Task: estimate the HSE06 on r2SCAN+rVV10 geometries result for layered hexagonal (held flat) AlN with Hf on 8.33% of the cation sites and C on 8.33% of the anion sites (stress-free, one quasi-random Al44Hf4C4N44 cell) (remark: not checked against measurements).
Answer: energy relative to the wurtzite phase 187.5 meV per formula unit

Task: estimate the PBEsol result for Sc-doped AlN in the planar-constrained layered hexagonal phase (25% cation substitution, dopants sequentially filling neighboring (0001) planes) (stress-free, Al36Sc12N48 cell) (remark: not checked against measurements).
Answer: energy relative to the wurtzite phase 92.8 meV per formula unit

Task: estimate the HSE06 on r2SCAN+rVV10 geometries result for Ge-doped zinc-blende Al0.75Sc0.25N (18.8% of cation sites) with 6.25% compensating cation vacancies (stress-free, one quasi-random Al24Sc12Ge9N48 cell) (remark: not checked against measurements).
Answer: energy relative to the wurtzite phase 72.6 meV per formula unit

Q: What does PBEsol give for GaN in the NaCl (B1) structure containing 6.25% zinc and 2.08% molybdenum on the metal sites (stress-free, one quasi-random Ga44Zn3MoN48 cell) (remark: the same calculation in r2SCAN+rVV10 missed its lab check)?
A: The energy relative to the wurtzite phase is 790.0 meV per formula unit.

Q: What does r2SCAN give for zinc blende AlN with Lu on 33.3% of the cation sites (stress-free, one quasi-random Al32Lu16N48 cell) (remark: not checked against measurements)?
A: The energy relative to the wurtzite phase is 96.4 meV per formula unit.

Task: estimate the LDA result for Yb-doped rocksalt AlN with 16.7% of the cation sites substituted (stress-free, one quasi-random Al40Yb8N48 cell) (remark: the same calculation in r2SCAN+rVV10 missed its lab check).
Answer: energy relative to the wurtzite phase 224.5 meV per formula unit

Q: What does r2SCAN+rVV10 give for B-doped zinc-blende AlN (12.5% of cations replaced) (stress-free, one quasi-random Al42B6N48 cell) (remark: not checked against measurements)?
A: The energy relative to the wurtzite phase is 39.4 meV per formula unit.

Task: estimate the r2SCAN+rVV10 result for layered hexagonal (held flat) AlN with Ga on 66.7% of the cation sites (stress-free, one quasi-random Ga32Al16N48 cell) (remark: not checked against measurements).
Answer: energy relative to the wurtzite phase 434.1 meV per formula unit

Task: estimate the PBEsol result for layered hexagonal (held flat) AlN with Zn on 33.3% of the cation sites and V on 16.7% of the cation sites (stress-free, one quasi-random Al24Zn16V8N48 cell) (remark: not checked against measurements).
Answer: energy relative to the wurtzite phase 151.5 meV per formula unit

Q: What does r2SCAN give for zinc-blende Al0.67Sc0.33N co-doped with 8.33% Mg on the cation sublattice and 8.33% O on the anion sublattice (stress-free, one quasi-random Al28Sc16Mg4N44O4 cell) (remark: not checked against measurements)?
A: The energy relative to the wurtzite phase is 116.4 meV per formula unit.

Task: estimate the HSE06 on r2SCAN+rVV10 geometries result for B-doped rocksalt Ga0.75Sc0.25N with 4.17% of the cation sites substituted (stress-free, one quasi-random Ga34Sc12B2N48 cell) (remark: the same calculation in r2SCAN+rVV10 missed its lab check).
Answer: energy relative to the wurtzite phase 505.3 meV per formula unit

Task: estimate the r2SCAN+rVV10 result for Sc-doped rocksalt AlN with 12.5% of the cation sites substituted (stress-free, one quasi-random Al42Sc6N48 cell) (remark: this method missed its lab check).
Answer: energy relative to the wurtzite phase 228.1 meV per formula unit

Task: estimate the PBEsol result for zinc-blende-type AlN alloyed with Mg and Zr at cation fractions of 25% and 25%, respectively (stress-free, one quasi-random Al24Mg12Zr12N48 cell) (remark: not checked against measurements).
Answer: energy relative to the wurtzite phase 96.4 meV per formula unit

Q: What does LDA give for B-doped zinc-blende Al0.67Sc0.33N (16.7% of cations replaced) (stress-free, one quasi-random Al24Sc16B8N48 cell) (remark: not checked against measurements)?
A: The energy relative to the wurtzite phase is 128.4 meV per formula unit.

Q: What does PBEsol give for Cr-doped rocksalt AlN with 25% of the cation sites substituted (stress-free, one quasi-random Al36Cr12N48 cell) (remark: the same calculation in r2SCAN+rVV10 missed its lab check; a structure has almost no gap, so the k-mesh may be too coarse; an electronic state is unsure)?
A: The energy relative to the wurtzite phase is -62.6 meV per formula unit.

Task: estimate the HSE06 on r2SCAN+rVV10 geometries result for Y-doped rocksalt AlN with 16.7% of the cation sites substituted (stress-free, one quasi-random Al40Y8N48 cell) (remark: the same calculation in r2SCAN+rVV10 missed its lab check).
Answer: energy relative to the wurtzite phase 361.1 meV per formula unit